Computed values

RPBE ΔSCF on r2SCAN+rVV10 geometries run on bare, unpassivated (110) NiAl, surface Ni atom (bonded to 6 Al and 4 Ni, and to Si of the adsorbate; 0.1 Å below the adsorbate-free surface's top heavy atom; one of 2 alike) beside intact adsorbed SiF2, coverage 1.08 × 10¹⁴ cm⁻² (remark: its lab check passed, but had no case like this) finished: core-level Ni 2p3/2 binding energy (from the Fermi level, calibrated to one measured line) = 853.15 eV, core-level Ni 2p3/2 binding-energy shift (relative to the substrate's own line) = 0.28 eV
PBEsol ΔSCF on r2SCAN+rVV10 geometries run on bare, unpassivated NiSi(010) (space group No. 62, Pnma setting, b shortest), surface Ni atom (bonded to 4 Si, and to In of the adsorbate; level with the adsorbate-free surface's top heavy atom) beside reacted InCl3 (split into In (on Ni) and 3 × Cl (on Si)), coverage 0.89 × 10¹⁴ cm⁻² (remark: its lab check passed, but had no case like this; the thin slab distorts; the surface is metastable, as it has a lower form; its calibration, in a metal, may not carry over; other products may be lower) finished: core-level Ni 2p3/2 binding energy (from the Fermi level, calibrated to one measured line) = 853.14 eV